First-principles data

We ran vdW-DF3-opt1 on orthorhombic In8GaBi2(010) surface [Immm, orthorhombic] (thickness t = 8.0 Å) (remark: doubtful) and found that its density of states within about 0.2 eV of the Fermi level is 0.432 states/eV per atom.

We ran DFT (PBEsol) on the (010) surface of VNb2TaO8 [Imm2] (10.2 Å film) (remark: not the ground state) and found that its density of states within about 0.2 eV of the Fermi level is 0.346 states/eV per atom, its spin polarisation near the Fermi level is -9.36 % and its largest spin moment on one atom is 1.715 μB.

When the (001) surface of lacunar spinel V4GeSe8 [F-43m] (5.0 Å film) is calculated with DFT (r2SCAN), the density of states within about 0.2 eV of the Fermi level is 0.315 states/eV per atom and the spin polarisation near the Fermi level is 69.97 %.

We ran DFT (r2SCAN) on orthorhombic Ni5Sn(100) surface [Cmmm, orthorhombic] (thickness t = 5.5 Å) and found that its density of states within about 0.2 eV of the Fermi level is 1.098 states/eV per atom, its spin polarisation near the Fermi level is -57.57 % and its largest spin moment on one atom is 0.548 μB.